Computed values

[DFT-PBE] InVB2O6 (space group No. 148), titanium at the vanadium position, 1 in 4: substitutional energy = -1.56 eV
[DFT (LDA)] ordered BaSe0.75S1.25 (space group No. 1), chlorine at the sulfur position (site 4 of 5), 1 in 15 (remark: doubtful): substitutional energy = -1.21 eV
[PET-OMat-S (machine-learned potential)] rutile MgF2 (space group P42/mnm), Sb substituting for Mg, under +1.5% of biaxial strain in the (001) plane, 1 in 8: substitutional energy = 7.06 eV
[DFT-PBEsol] PtPdSi (space group I-4m2), Au substituting for Pt, under +3% of biaxial strain in the (001) plane, 1 in 8: substitutional energy = 1.07 eV
[PET-MAD-S 1.6 (machine-learned potential)] Ga2NP (space group R3m), C substituting for P, 1 in 7: substitutional energy = 1.33 eV
[vdW-DF-cx] ordered W0.5Mo0.5S2 (space group No. 160), phosphorus at the sulfur position (site 4 of 4), 1 in 16 (remark: doubtful: it includes the strain energy of another functional's geometry): substitutional energy = 2.00 eV
[PET-OMAD-S (machine-learned potential)] Li2Mg3As2Se (space group P4/mmm), I substituting for Se, 1 in 4: substitutional energy = 1.25 eV
[DFT-PBEsol] η-Ru2Zr4N, titanium at the zirconium position (6-fold site), 1 in 16: substitutional energy = -0.37 eV
[DFT (LDA)] hcp Al (space group P63/mmc), Mg substituting for Al, 1 in 48 (remark: doubtful: it includes the strain energy of another functional's geometry): substitutional energy = 0.13 eV
[DFT-PBEsol] ordered ZnS0.8Se0.2 (space group No. 8), aluminum at the zinc position (site 4 of 5), 1 in 15: substitutional energy = 1.12 eV
[DFT-r2SCAN] Sc2InN3 (space group No. 38), lead at the indium position (site 1 of 2), 1 in 4 (remark: doubtful: it includes the strain energy of another functional's geometry): substitutional energy = 2.50 eV
[PET-OMat-S (machine-learned potential)] pseudocubic In2CdSe4, gallium at the cadmium position, 1 in 4: substitutional energy = 0.10 eV
[DFT-PBEsol] TiW2HfSi4 (space group No. 6), arsenic at the silicon position (site 1 of 8), 1 in 16: substitutional energy = 0.51 eV
[PBEsol+D3] Al3As2Sb (space group No. 8), zinc at the aluminum position (next to 3 As and 1 Sb), 1 in 15 (remark: doubtful: it includes the strain energy of another functional's geometry): substitutional energy = 1.17 eV
[rVV10] YGa3N4 (space group No. 215), cadmium at the yttrium position, 1 in 4 (remark: doubtful: it includes the strain energy of another functional's geometry): substitutional energy = 4.73 eV
[PBE+D3(BJ)] HfSnSSe3 (space group P3m1), Br substituting for S, 1 in 4: substitutional energy = -0.15 eV